Relaxed structures from a DFT study of Ti(N(CH3)2)2Cl2 adsorbed on Al-terminated γ-TiAl(110) precovered with 3.7 N(CH3)2 per nm²

They can include metastable forms and reference structures, such as a clean host or a free molecule. Learned potentials proposed many of the starting structures, and made any amorphous part.

A slab (Al48C14Cl2H42N7Ti37), relaxed in rev-vdW-DF2 with the first 48 atoms held:
150
Lattice="12.1905 0 0 -4.0635 11.2331 0 0 0 30" pbc="T T F"
Al 0 1.404 6
Al 4.064 1.404 6
Al 8.127 1.404 6
Al 0 4.212 6
Al 4.064 4.212 6
Al 8.127 4.212 6
Al 0 7.021 6
Al 4.064 7.021 6
Al 8.127 7.021 6
Al 0 9.829 6
Al 4.064 9.829 6
Al 8.127 9.829 6
Ti 2.032 0 7.404
Ti 6.095 0 7.404
Ti 10.159 0 7.404
Ti 2.032 2.808 7.404
Ti 6.095 2.808 7.404
Ti 10.159 2.808 7.404
Ti -2.032 5.617 7.404
Ti 2.032 5.617 7.404
Ti 6.095 5.617 7.404
Ti -2.032 8.425 7.404
Ti 2.032 8.425 7.404
Ti 6.095 8.425 7.404
Al 0 1.404 8.808
Al 4.064 1.404 8.808
Al 8.127 1.404 8.808
Al 0 4.212 8.808
Al 4.064 4.212 8.808
Al 8.127 4.212 8.808
Al 0 7.021 8.808
Al 4.064 7.021 8.808
Al 8.127 7.021 8.808
Al 0 9.829 8.808
Al 4.064 9.829 8.808
Al 8.127 9.829 8.808
Ti 2.032 0 10.212
Ti 6.095 0 10.212
Ti 10.159 0 10.212
Ti 2.032 2.808 10.212
Ti 6.095 2.808 10.212
Ti 10.159 2.808 10.212
Ti -2.032 5.617 10.212
Ti 2.032 5.617 10.212
Ti 6.095 5.617 10.212
Ti -2.032 8.425 10.212
Ti 2.032 8.425 10.212
Ti 6.095 8.425 10.212
Al -0.024 1.379 11.618
Al 8.139 1.434 11.603
Al 0 4.209 11.606
Al 4.027 4.177 11.645
Al 8.164 4.249 11.644
Al 0.024 7.042 11.614
Al 4.05 6.991 11.605
Al 0.011 9.84 11.636
Al 4.062 9.827 11.585
Al 8.116 9.82 11.641
Al 4.072 1.428 11.652
Al 8.12 6.999 11.653
Ti 2.094 8.424 12.924
Ti 6.018 11.23 12.929
Ti 2.084 0.02 12.99
Ti 6.123 0.033 13.031
Ti 1.867 2.783 13.028
Ti 6.215 2.853 12.99
Ti -1.862 5.638 13.023
Ti 5.976 5.575 12.992
Ti -2.07 8.41 12.983
Ti 6.065 8.393 13.041
Ti 10.19 2.838 13.082
Ti 1.994 5.581 13.081
Al 8.158 1.423 14.343
Al 4.02 7 14.336
Al 4.053 9.827 14.301
Al 4.066 1.388 14.436
Al 8.146 7.038 14.424
Al 8.105 9.795 14.422
Al 0.027 9.861 14.425
Al -0.067 1.33 14.458
Al 4.005 4.178 14.481
Al 8.184 4.246 14.473
Al 0.064 7.091 14.463
Al -0.002 4.207 14.741
N 4.147 2.749 15.923
N 8.064 5.679 15.914
N 0.148 8.511 15.93
N 7.964 11.142 15.926
H 6.267 2.814 16.111
H 5.943 5.668 16.105
H 2.264 8.537 16.133
H 5.845 11.105 16.085
H 2.055 2.739 16.339
H -2.036 5.655 16.331
H -1.94 8.497 16.303
H -2.144 11.166 16.322
N 0.004 4.211 16.603
C 5.379 2.66 16.738
C 6.838 5.803 16.727
C 6.73 11.008 16.725
H 10.817 2.636 16.812
H 1.377 5.791 16.781
C 1.366 8.663 16.752
C 3.014 2.688 16.871
C 9.196 5.716 16.863
C -0.995 8.541 16.863
C -3.095 11.12 16.872
H 5.46 1.667 17.215
H 6.795 6.807 17.188
H 1.404 9.667 17.211
H 6.693 10.016 17.217
C -0.71 3.267 17.426
C 0.727 5.16 17.41
H 10.745 0.547 17.509
H 3.062 1.756 17.463
H 5.36 3.422 17.536
H 6.838 5.051 17.536
H 9.163 6.645 17.46
H -0.97 9.466 17.465
H -3.12 10.194 17.474
H 0.911 0.742 17.567
H 3.074 3.535 17.576
H 9.123 4.864 17.561
H -0.947 7.687 17.561
H 1.376 7.916 17.564
H 3.578 7.121 17.69
H 4.883 8.326 17.822
Cl 7.673 0.036 18.046
H -0.02 2.606 17.998
H 0.044 5.824 17.99
H -1.343 3.773 18.186
H 1.374 4.66 18.162
C 4.309 7.572 18.388
H 5.007 6.775 18.707
N 3.651 8.168 19.54
H 7.69 9.341 19.61
H 2.045 6.797 19.664
H 11.139 0.532 19.898
Ti 3.992 9.98 19.871
H 6.492 8.104 20.1
C 2.844 7.226 20.297
C 6.881 9.104 20.33
N 5.826 10.092 20.269
H 9.511 0.929 20.503
C 10.338 0.206 20.589
H 3.466 6.388 20.664
H 2.381 7.722 21.159
H 7.336 9.074 21.338
H 10.725 0.26 21.624
Cl 2.801 10.681 21.637

A slab (Al48C14Cl2H42N7Ti37), relaxed in rev-vdW-DF2 with the first 48 atoms held:
150
Lattice="12.1905 0 0 -4.0635 11.2331 0 0 0 30" pbc="T T F"
Al 0 1.404 6
Al 4.064 1.404 6
Al 8.127 1.404 6
Al 0 4.212 6
Al 4.064 4.212 6
Al 8.127 4.212 6
Al 0 7.021 6
Al 4.064 7.021 6
Al 8.127 7.021 6
Al 0 9.829 6
Al 4.064 9.829 6
Al 8.127 9.829 6
Ti 2.032 0 7.404
Ti 6.095 0 7.404
Ti 10.159 0 7.404
Ti 2.032 2.808 7.404
Ti 6.095 2.808 7.404
Ti 10.159 2.808 7.404
Ti -2.032 5.617 7.404
Ti 2.032 5.617 7.404
Ti 6.095 5.617 7.404
Ti -2.032 8.425 7.404
Ti 2.032 8.425 7.404
Ti 6.095 8.425 7.404
Al 0 1.404 8.808
Al 4.064 1.404 8.808
Al 8.127 1.404 8.808
Al 0 4.212 8.808
Al 4.064 4.212 8.808
Al 8.127 4.212 8.808
Al 0 7.021 8.808
Al 4.064 7.021 8.808
Al 8.127 7.021 8.808
Al 0 9.829 8.808
Al 4.064 9.829 8.808
Al 8.127 9.829 8.808
Ti 2.032 0 10.212
Ti 6.095 0 10.212
Ti 10.159 0 10.212
Ti 2.032 2.808 10.212
Ti 6.095 2.808 10.212
Ti 10.159 2.808 10.212
Ti -2.032 5.617 10.212
Ti 2.032 5.617 10.212
Ti 6.095 5.617 10.212
Ti -2.032 8.425 10.212
Ti 2.032 8.425 10.212
Ti 6.095 8.425 10.212
Al -0.024 1.379 11.619
Al 8.139 1.435 11.603
Al 0 4.209 11.606
Al 4.027 4.178 11.645
Al 8.164 4.25 11.644
Al 0.024 7.042 11.614
Al 4.05 6.991 11.605
Al 0.011 9.841 11.635
Al 4.062 9.827 11.585
Al 8.116 9.821 11.642
Al 4.072 1.429 11.651
Al 8.121 7 11.653
Ti 2.093 8.425 12.923
Ti 6.016 11.231 12.93
Ti 2.089 0.02 12.99
Ti 6.123 0.033 13.03
Ti 1.868 2.783 13.027
Ti 6.216 2.853 12.989
Ti -1.862 5.638 13.023
Ti 5.977 5.576 12.992
Ti -2.068 8.411 12.984
Ti 6.064 8.394 13.041
Ti 10.19 2.838 13.083
Ti 1.993 5.581 13.082
Al 8.157 1.424 14.343
Al 4.021 7.001 14.336
Al 4.051 9.828 14.301
Al 4.068 1.39 14.436
Al 8.146 7.039 14.424
Al 8.107 9.795 14.42
Al 0.029 9.861 14.427
Al -0.065 1.331 14.457
Al 4.005 4.18 14.48
Al 8.184 4.247 14.474
Al 0.065 7.093 14.464
Al -0.001 4.209 14.742
N 4.147 2.752 15.922
N 8.063 5.68 15.915
N 0.152 8.512 15.933
N 7.969 11.143 15.923
H 6.268 2.815 16.112
H 5.942 5.667 16.107
H 2.268 8.539 16.131
H 5.85 11.102 16.081
H 2.055 2.742 16.337
H -2.036 5.658 16.331
H -1.935 8.499 16.309
H -2.139 11.167 16.319
N 0.002 4.212 16.604
C 5.378 2.664 16.738
C 6.838 5.804 16.728
C 6.735 11.009 16.721
H 10.809 2.642 16.809
H 1.378 5.788 16.788
C 1.372 8.662 16.753
C 3.014 2.692 16.87
C 9.196 5.72 16.863
C -0.99 8.542 16.868
C -3.09 11.122 16.868
H 5.457 1.672 17.217
H 6.793 6.809 17.188
H 1.41 9.664 17.216
H 6.7 10.019 17.217
C -0.716 3.268 17.424
C 0.725 5.158 17.414
H 10.748 0.55 17.504
H 3.062 1.762 17.464
H 5.359 3.427 17.535
H 6.839 5.053 17.539
H 9.163 6.65 17.458
H -0.963 9.467 17.47
H -3.115 10.197 17.472
H 0.916 0.744 17.563
H 3.074 3.54 17.573
H 9.124 4.87 17.563
H -0.941 7.688 17.564
H 1.385 7.911 17.562
H 3.614 7.169 17.712
H 4.907 8.387 17.831
Cl 7.677 0.079 18.008
H -0.028 2.602 17.994
H 0.042 5.822 17.993
H -1.346 3.774 18.187
H 1.369 4.655 18.168
C 4.34 7.636 18.406
H 5.044 6.85 18.737
N 3.672 8.239 19.548
H 7.694 9.45 19.632
H 2.073 6.861 19.677
H 11.126 0.64 19.876
Ti 3.992 10.06 19.856
H 6.504 8.213 20.141
C 2.866 7.301 20.31
N 5.822 10.198 20.269
C 6.885 9.22 20.353
H 9.49 1.037 20.459
C 10.322 0.322 20.567
H 3.49 6.47 20.689
H 2.394 7.803 21.164
H 7.335 9.213 21.364
H 10.7 0.399 21.603
Cl 2.774 10.781 21.596

A slab (Al48C14Cl2H42N7Ti37), relaxed in rev-vdW-DF2 with the first 48 atoms held:
150
Lattice="12.1905 0 0 -4.0635 11.2331 0 0 0 30" pbc="T T F"
Al 0 1.404 6
Al 4.064 1.404 6
Al 8.127 1.404 6
Al 0 4.212 6
Al 4.064 4.212 6
Al 8.127 4.212 6
Al 0 7.021 6
Al 4.064 7.021 6
Al 8.127 7.021 6
Al 0 9.829 6
Al 4.064 9.829 6
Al 8.127 9.829 6
Ti 2.032 0 7.404
Ti 6.095 0 7.404
Ti 10.159 0 7.404
Ti 2.032 2.808 7.404
Ti 6.095 2.808 7.404
Ti 10.159 2.808 7.404
Ti -2.032 5.617 7.404
Ti 2.032 5.617 7.404
Ti 6.095 5.617 7.404
Ti -2.032 8.425 7.404
Ti 2.032 8.425 7.404
Ti 6.095 8.425 7.404
Al 0 1.404 8.808
Al 4.064 1.404 8.808
Al 8.127 1.404 8.808
Al 0 4.212 8.808
Al 4.064 4.212 8.808
Al 8.127 4.212 8.808
Al 0 7.021 8.808
Al 4.064 7.021 8.808
Al 8.127 7.021 8.808
Al 0 9.829 8.808
Al 4.064 9.829 8.808
Al 8.127 9.829 8.808
Ti 2.032 0 10.212
Ti 6.095 0 10.212
Ti 10.159 0 10.212
Ti 2.032 2.808 10.212
Ti 6.095 2.808 10.212
Ti 10.159 2.808 10.212
Ti -2.032 5.617 10.212
Ti 2.032 5.617 10.212
Ti 6.095 5.617 10.212
Ti -2.032 8.425 10.212
Ti 2.032 8.425 10.212
Ti 6.095 8.425 10.212
Al 4.105 1.397 11.606
Al 8.088 1.366 11.61
Al -0.03 4.166 11.624
Al 4.089 4.246 11.596
Al 8.137 4.218 11.565
Al -0.018 7.023 11.629
Al 4.057 7.023 11.646
Al 8.153 7.056 11.633
Al 0.018 9.826 11.622
Al 4.034 9.807 11.646
Al 8.13 9.853 11.64
Al -0.007 1.412 11.683
Ti 1.944 5.611 12.94
Ti 6.192 5.654 12.922
Ti 2.099 0.011 12.957
Ti 2.165 2.806 12.967
Ti 6.127 2.801 12.993
Ti 9.99 2.756 12.995
Ti -2.036 5.628 13.047
Ti 6.014 11.23 12.981
Ti -2.027 8.43 13.08
Ti 1.983 8.422 13.08
Ti 6.101 8.44 13.083
Ti 2.02 11.212 13.181
Al 8.135 4.244 14.227
Al 0.022 4.234 14.326
Al 4.103 4.21 14.313
Al 4.038 1.446 14.445
Al 4.044 7.007 14.435
Al -0.056 9.84 14.442
Al 4.071 9.798 14.377
Al 8.136 9.816 14.41
Al -0.008 1.436 14.576
Al 8.131 1.371 14.647
Al 0.107 6.989 14.707
Al 8.324 7.006 14.799
N 4.182 5.516 15.797
N -0.158 2.992 15.853
N 8.125 11.146 15.888
H 6.333 3.171 15.978
H 6.294 5.557 15.983
H 9.936 2.724 16.084
H 2.081 0.181 16.194
Ti 2.056 11.19 16.198
H 6.035 11.219 16.184
H 2.128 5.365 16.3
H 1.892 2.871 16.366
H 10.521 4.333 16.547
H -1.894 6.278 16.507
H 6.967 8.829 16.506
N 7.542 1.544 16.607
C 10.762 3.264 16.564
C 5.401 5.56 16.611
N 0.114 6.796 16.565
N 8.02 7.03 16.65
H 4.544 8.785 16.685
Cl 0.014 9.883 16.719
C -2.847 11.004 16.722
C 11.022 0.043 16.778
Cl 4.352 1.674 16.82
C 7.038 2.905 16.773
H 7.874 3.628 16.754
C 3.111 5.262 16.769
C 0.927 3.05 16.854
H -2.638 9.947 16.946
H 1.976 7.619 17.094
H 3.231 4.252 17.191
H 5.404 6.476 17.222
C -1.139 6.596 17.23
H 11.056 1.004 17.305
H 0.936 4.032 17.35
H 5.41 4.703 17.301
H 8.783 5.162 17.283
C 7.391 8.163 17.271
N 2.993 10.018 17.408
H 6.941 10.493 17.548
H 0.775 2.284 17.632
H 10.85 2.955 17.618
H 3.207 5.97 17.603
C 1.069 7.216 17.557
C 4.066 9.084 17.631
H 1.104 0.307 17.677
H 6.53 3.018 17.748
C 8.257 6.04 17.674
H -1.509 7.536 17.7
H 8.832 0.339 17.818
C 8.337 1.309 17.829
H 6.554 7.862 17.936
H 8.095 8.735 17.913
H 9.087 2.101 17.963
H -1.062 5.84 18.042
H 7.312 5.689 18.136
H 3.713 8.167 18.144
H 1.331 6.38 18.24
H 0.637 8.002 18.201
H 4.851 9.522 18.284
H 8.865 6.452 18.504
H 1.653 11.197 18.597
H 7.681 1.36 18.715
C 2.355 10.345 18.684
H 1.769 9.491 19.067
H 3.108 10.624 19.444

A slab (Al48C14Cl2H42N7Ti37), relaxed in rev-vdW-DF2 with the first 48 atoms held:
150
Lattice="12.1905 0 0 -4.0635 11.2331 0 0 0 30" pbc="T T F"
Al 0 1.404 6
Al 4.064 1.404 6
Al 8.127 1.404 6
Al 0 4.212 6
Al 4.064 4.212 6
Al 8.127 4.212 6
Al 0 7.021 6
Al 4.064 7.021 6
Al 8.127 7.021 6
Al 0 9.829 6
Al 4.064 9.829 6
Al 8.127 9.829 6
Ti 2.032 0 7.404
Ti 6.095 0 7.404
Ti 10.159 0 7.404
Ti 2.032 2.808 7.404
Ti 6.095 2.808 7.404
Ti 10.159 2.808 7.404
Ti -2.032 5.617 7.404
Ti 2.032 5.617 7.404
Ti 6.095 5.617 7.404
Ti -2.032 8.425 7.404
Ti 2.032 8.425 7.404
Ti 6.095 8.425 7.404
Al 0 1.404 8.808
Al 4.064 1.404 8.808
Al 8.127 1.404 8.808
Al 0 4.212 8.808
Al 4.064 4.212 8.808
Al 8.127 4.212 8.808
Al 0 7.021 8.808
Al 4.064 7.021 8.808
Al 8.127 7.021 8.808
Al 0 9.829 8.808
Al 4.064 9.829 8.808
Al 8.127 9.829 8.808
Ti 2.032 0 10.212
Ti 6.095 0 10.212
Ti 10.159 0 10.212
Ti 2.032 2.808 10.212
Ti 6.095 2.808 10.212
Ti 10.159 2.808 10.212
Ti -2.032 5.617 10.212
Ti 2.032 5.617 10.212
Ti 6.095 5.617 10.212
Ti -2.032 8.425 10.212
Ti 2.032 8.425 10.212
Ti 6.095 8.425 10.212
Al -0.023 1.413 11.638
Al 4.078 1.424 11.647
Al 8.131 1.403 11.572
Al 4.082 4.186 11.646
Al 8.136 4.234 11.597
Al 4.081 6.99 11.614
Al 8.116 7.044 11.616
Al 0.01 9.82 11.641
Al 4.053 9.81 11.586
Al 8.125 9.84 11.633
Al -0.021 4.234 11.654
Al -0.003 7 11.665
Ti 6.024 11.226 12.913
Ti 2.078 0.019 12.988
Ti 6.115 0.007 13.018
Ti 1.927 2.806 13.015
Ti 6.241 2.83 12.973
Ti 10.111 2.845 13.045
Ti 2.124 5.572 13.019
Ti 10.053 5.642 13.024
Ti -2.057 8.429 13.021
Ti 2.076 8.378 12.969
Ti 6.081 8.428 13.025
Ti 6.126 5.592 13.071
Al 8.146 1.371 14.281
Al 4.077 6.995 14.339
Al 8.113 7.08 14.349
Al 4.055 9.819 14.29
Al -0.087 1.405 14.45
Al 4.072 1.39 14.416
Al 8.103 9.849 14.438
Al 0.008 9.89 14.434
Al -0.054 4.184 14.469
Al 4.153 4.166 14.487
Al 8.13 4.21 14.719
Al 0.063 7.103 14.72
N 11.98 0.001 15.916
N 4.16 2.712 15.928
N 0.023 5.524 15.969
N 0.155 8.686 16.029
H 6.266 2.583 16.12
H 5.797 11.137 16.075
H 2.275 8.727 16.199
H 1.861 0.122 16.324
H 2.073 2.754 16.309
H 2.125 5.409 16.274
H 10.115 5.673 16.268
H -1.931 8.65 16.449
N 8.142 4.159 16.579
H 8.844 2.177 16.721
C 6.681 11.161 16.723
C 5.375 2.567 16.753
C -1.172 5.434 16.837
H 7.436 6.125 16.838
C 1.388 8.949 16.806
C 0.909 0.082 16.87
C 3.021 2.686 16.861
C 1.195 5.439 16.862
C -0.976 8.818 16.971
H 1.442 10.01 17.112
H -1.274 4.409 17.236
H 5.35 1.613 17.314
H 3.634 7.109 17.253
H 6.679 10.249 17.348
H 10.667 0.801 17.395
H 3.033 1.752 17.45
C 8.542 3.018 17.367
C 7.746 5.247 17.432
H 4.951 8.297 17.415
H -0.978 9.826 17.419
H 0.811 0.986 17.499
H 5.446 3.393 17.483
H 1.13 4.53 17.485
H 1.223 6.306 17.543
H -3.153 10.439 17.541
H 3.095 3.526 17.575
H 5.3 6.558 17.599
H -1.081 6.12 17.694
H 1.413 8.339 17.727
C 4.558 7.347 17.815
H -0.883 8.096 17.799
H 7.73 2.657 18.032
H 9.407 3.243 18.032
H 6.89 4.971 18.092
H 8.566 5.568 18.113
Cl 3.811 10.81 18.716
H 8.205 8.704 18.835
N 4.292 7.442 19.244
H 7.099 7.363 19.253
H 2.895 5.86 19.377
C 7.545 8.293 19.625
H 4.59 5.401 19.7
C 3.838 6.201 19.844
H 7.672 11.005 19.805
Ti 4.637 9.121 19.983
N 6.513 9.238 19.994
H 8.186 8.049 20.495
C 7.03 10.485 20.541
H 6.208 11.169 20.805
H 3.668 6.333 20.919
H 7.623 10.3 21.456
Cl 3.902 9.189 22.094

A slab (Al48C14Cl2H42N7Ti37), relaxed in rev-vdW-DF2 with the first 48 atoms held:
150
Lattice="12.1905 0 0 -4.0635 11.2331 0 0 0 30" pbc="T T F"
Al 0 1.404 6
Al 4.064 1.404 6
Al 8.127 1.404 6
Al 0 4.212 6
Al 4.064 4.212 6
Al 8.127 4.212 6
Al 0 7.021 6
Al 4.064 7.021 6
Al 8.127 7.021 6
Al 0 9.829 6
Al 4.064 9.829 6
Al 8.127 9.829 6
Ti 2.032 0 7.404
Ti 6.095 0 7.404
Ti 10.159 0 7.404
Ti 2.032 2.808 7.404
Ti 6.095 2.808 7.404
Ti 10.159 2.808 7.404
Ti -2.032 5.617 7.404
Ti 2.032 5.617 7.404
Ti 6.095 5.617 7.404
Ti -2.032 8.425 7.404
Ti 2.032 8.425 7.404
Ti 6.095 8.425 7.404
Al 0 1.404 8.808
Al 4.064 1.404 8.808
Al 8.127 1.404 8.808
Al 0 4.212 8.808
Al 4.064 4.212 8.808
Al 8.127 4.212 8.808
Al 0 7.021 8.808
Al 4.064 7.021 8.808
Al 8.127 7.021 8.808
Al 0 9.829 8.808
Al 4.064 9.829 8.808
Al 8.127 9.829 8.808
Ti 2.032 0 10.212
Ti 6.095 0 10.212
Ti 10.159 0 10.212
Ti 2.032 2.808 10.212
Ti 6.095 2.808 10.212
Ti 10.159 2.808 10.212
Ti -2.032 5.617 10.212
Ti 2.032 5.617 10.212
Ti 6.095 5.617 10.212
Ti -2.032 8.425 10.212
Ti 2.032 8.425 10.212
Ti 6.095 8.425 10.212
Al -0.016 1.425 11.619
Al 8.152 1.396 11.593
Al 4.071 4.177 11.637
Al 8.131 4.213 11.578
Al -0.014 4.278 11.636
Al 4.088 7 11.614
Al 8.098 7.025 11.595
Al 4.083 9.823 11.604
Al 8.118 9.839 11.591
Al 4.051 1.392 11.669
Al 0.001 7.03 11.702
Al -0.01 9.812 11.678
Ti 6.185 2.78 12.937
Ti 10.166 0.009 12.973
Ti 1.902 2.825 13.019
Ti 10.175 2.867 13.015
Ti 2.151 5.596 13.026
Ti 6.108 5.575 13.026
Ti 10.006 5.676 13.02
Ti -2.175 8.423 13.034
Ti 2.148 8.412 13.012
Ti 6.12 8.419 13.005
Ti 2.105 11.213 13.046
Ti 1.935 0.02 13.073
Al 8.198 1.403 14.308
Al 8.117 4.179 14.288
Al 8.075 9.839 14.301
Al 4.061 1.378 14.432
Al -0.03 4.236 14.411
Al 4.146 7 14.364
Al 4.132 9.831 14.366
Al 0.004 9.915 14.392
Al 4.107 4.173 14.472
Al -0.061 1.418 14.668
Al 8.001 7.013 14.738
Al -0.088 7.116 14.681
N 4.202 2.748 15.92
N -0.066 5.528 15.929
N 0.041 8.697 15.966
H 6.322 2.779 16.078
H 10.018 5.482 16.143
H 2.152 8.527 16.188
H 2.111 2.675 16.333
H 2.032 5.512 16.261
H -2.05 8.796 16.338
N -0.32 1.362 16.509
H 10.181 2.617 16.516
N 7.822 6.95 16.592
C 5.442 2.697 16.727
H 7.873 4.844 16.77
C -1.279 5.483 16.776
C 1.096 5.459 16.837
C 1.281 8.885 16.755
H 7.682 9.04 16.833
H 1.278 0.048 16.87
C 3.071 2.644 16.867
C -1.103 8.97 16.866
H 1.438 9.954 16.991
C 10.75 1.962 17.195
H -1.074 10.019 17.215
Cl 4.577 10.102 17.207
H 5.505 1.744 17.285
C 0.452 0.536 17.407
H 3.133 1.694 17.426
H 1.075 4.515 17.41
H -1.276 4.579 17.403
C 7.749 5.75 17.389
H -1.325 6.359 17.443
C 7.708 8.117 17.435
H 5.458 3.528 17.456
H 10.049 1.196 17.585
H 3.109 3.467 17.603
H 1.068 6.293 17.558
H 4.74 7.12 17.687
H 1.218 8.336 17.711
H -1.06 8.325 17.761
H 6.773 5.649 17.909
H 7.958 10.978 17.879
H 3.39 6.008 18.029
H 6.778 8.11 18.041
H 11.084 2.565 18.069
H 0.888 1.132 18.24
H 8.533 5.725 18.179
H 8.554 8.201 18.155
C 4.166 6.642 18.494
H 4.848 5.977 19.059
Ti 3.947 9.468 19.296
N 3.568 7.633 19.373
H 9.329 0.486 19.963
H 1.887 6.49 19.969
Cl 2.256 10.73 20.103
H 6.943 11.149 20.139
C 2.73 7.054 20.411
N 5.46 9.654 20.393
C 5.915 11.03 20.528
H 7.331 8.73 20.72
H 3.311 6.352 21.039
H 5.904 7.681 20.959
H 2.314 7.839 21.059
C 6.289 8.7 21.095
H 9.961 0.117 21.587
H 6.32 8.922 22.179

A slab (Al48C14Cl2H42N7Ti37, net moment 0.1 μB), relaxed in rev-vdW-DF2 with the first 48 atoms held:
150
Lattice="12.1905 0 0 -4.0635 11.2331 0 0 0 30" pbc="T T F"
Al 0 1.404 6
Al 4.064 1.404 6
Al 8.127 1.404 6
Al 0 4.212 6
Al 4.064 4.212 6
Al 8.127 4.212 6
Al 0 7.021 6
Al 4.064 7.021 6
Al 8.127 7.021 6
Al 0 9.829 6
Al 4.064 9.829 6
Al 8.127 9.829 6
Ti 2.032 0 7.404
Ti 6.095 0 7.404
Ti 10.159 0 7.404
Ti 2.032 2.808 7.404
Ti 6.095 2.808 7.404
Ti 10.159 2.808 7.404
Ti -2.032 5.617 7.404
Ti 2.032 5.617 7.404
Ti 6.095 5.617 7.404
Ti -2.032 8.425 7.404
Ti 2.032 8.425 7.404
Ti 6.095 8.425 7.404
Al 0 1.404 8.808
Al 4.064 1.404 8.808
Al 8.127 1.404 8.808
Al 0 4.212 8.808
Al 4.064 4.212 8.808
Al 8.127 4.212 8.808
Al 0 7.021 8.808
Al 4.064 7.021 8.808
Al 8.127 7.021 8.808
Al 0 9.829 8.808
Al 4.064 9.829 8.808
Al 8.127 9.829 8.808
Ti 2.032 0 10.212
Ti 6.095 0 10.212
Ti 10.159 0 10.212
Ti 2.032 2.808 10.212
Ti 6.095 2.808 10.212
Ti 10.159 2.808 10.212
Ti -2.032 5.617 10.212
Ti 2.032 5.617 10.212
Ti 6.095 5.617 10.212
Ti -2.032 8.425 10.212
Ti 2.032 8.425 10.212
Ti 6.095 8.425 10.212
Al -0.021 1.368 11.637
Al 4.084 1.396 11.639
Al 8.124 1.426 11.594
Al 0 4.212 11.617
Al 4.045 4.19 11.624
Al 8.146 4.236 11.623
Al 4.065 6.999 11.596
Al 8.109 7.031 11.641
Al 0.021 7.054 11.637
Al 4.062 9.828 11.591
Al 0.027 9.817 11.653
Al 8.103 9.842 11.655
Ti 1.964 2.766 12.961
Ti 6.158 2.825 12.955
Ti 10.155 2.811 13.043
Ti 2.031 5.614 13.046
Ti 6.036 5.602 12.956
Ti -1.963 5.658 12.961
Ti -2.13 8.447 13.007
Ti 2.162 8.441 12.979
Ti -1.919 11.211 13.008
Ti 5.957 11.215 12.978
Ti 6.125 0 13.066
Ti 6.065 8.424 13.067
Al 8.115 1.456 14.32
Al -0.001 4.211 14.347
Al 4.074 6.969 14.32
Al -0.005 1.41 14.405
Al 4.088 4.198 14.428
Al 8.104 4.23 14.43
Al -0.002 7.017 14.423
Al 4.053 1.407 14.47
Al 8.146 7.021 14.473
Al 0.101 9.815 14.502
Al 8.034 9.834 14.484
Al 4.056 9.83 14.689
N 12.14 0.071 15.892
N 4.058 2.833 15.931
N 8.136 5.597 15.933
N 0.063 8.345 15.923
H 2.058 0.018 16.195
H 10.032 0.114 16.191
H 6.16 2.751 16.249
H 1.949 2.908 16.201
H -1.946 5.522 16.203
H 6.034 5.681 16.249
H 2.172 8.245 16.194
H -2.04 8.427 16.256
N 4.066 9.838 16.545
H 7.004 0.37 16.724
H 5.187 8.07 16.727
C 1.128 0.045 16.781
C 10.957 0.208 16.77
C 5.229 2.734 16.832
C 2.868 2.972 16.8
C 9.327 5.456 16.802
C 6.965 5.698 16.832
C 1.254 8.196 16.789
C -1.103 8.388 16.831
H 10.968 1.195 17.273
H 2.88 3.952 17.314
H 9.314 4.474 17.313
H 1.219 7.226 17.321
H 1.136 0.938 17.426
H 5.185 1.795 17.413
H 7.009 6.637 17.413
C 4.662 8.805 17.358
H -2.978 10.387 17.428
C 3.476 10.876 17.354
H 5.232 3.574 17.546
H 6.961 4.859 17.548
H -1.114 7.496 17.478
H 1.276 9.001 17.543
H -1.038 9.272 17.486
H 6.908 10.655 17.544
H 2.865 2.18 17.568
H 9.331 6.244 17.573
H 8.303 0.199 17.947
H 3.903 8.259 17.965
H 5.404 9.211 18.078
H 2.746 10.473 18.089
H -0.155 2.488 19.133
Cl 8.594 8.649 19.574
H 10.259 0.778 19.662
Cl -0.722 11.155 19.668
H 1.455 2.292 19.886
C 0.378 2.148 20.042
N 0.083 0.754 20.325
C 10.858 0.496 20.548
Ti -2.761 10.569 20.463
H 6.618 10.661 20.747
H 0.055 2.796 20.879
H 10.482 1.077 21.411
H -1.274 8.749 21.757
N -2.59 10.309 22.316
C -1.687 9.223 22.663
H 0.239 0.557 23.141
H -2.211 8.437 23.239
H -0.834 9.591 23.264
C -3.16 10.979 23.463
H 1.697 0.178 24.103
H 8.45 10.275 24.09
